Simulation summary

Q: What does rev-vdW-DF2 give for solid In2(NHtBu)2(NMe2)4 (molecular crystal, P21/c symmetry, primitive-cell Z = 2, hypothetical structure with the Al analogue as template) (remark: the real compound may be bridged, and far less volatile)?
A: The mean In–N bond distance is 2.154 angstrom, the closest intermolecular C···H contact is 2.80 angstrom, the min. intermol. H-H dist. is 2.28 angstrom and the closest intermolecular N···H contact is 2.83 angstrom.